Simulation summary

| compound | case | method | remark | result |
|---|---|---|---|---|
| non-crystalline Ga2O3 | Ga atom (bonded to 4 O; 3.83 Å from the defect) at an O vacancy holding one H (charge +1; as H on metal; the missing O was bonded to 3 Ga; nearest metals Ga at 1.7 Å, Ga at 1.9 Å, Ga at 2.3 Å, Ga at 3.0 Å and Ga at 3.7 Å) | LAK on r2SCAN geometries | such values missed their lab check; a learned potential made the glass | quadrupole coupling C_Q of ⁷¹Ga -15.1 MHz |
| cubic diamond (carbon) | oxygen-vacancy complex (V_C–O_C), net spin 3 μB at charge -1 and 2 μB at charge -2 | r2SCAN meta-GGA | the spin is unsure; this method missed its lab check | transition level above valence band (-1/-2) 4.33 eV; transition level below conduction band (-1/-2) 0.03 eV |